Computed values

Crystal; Case; Functional; Remark; Dissociation energy at 0 K [eV]
the gas-phase dissociation IrCp(chd) → Ir(chd) + Cp; chd: 1,3-cyclohexadiene; r2SCAN-D4//ωB97X-D3(BJ); not checked against measurements; 5.21